Simulation summary

LiLu2RuO6 (P21/c)
functional: SevenNet-l3i5 (machine-learned potential)
bulk modulus: 106 GPa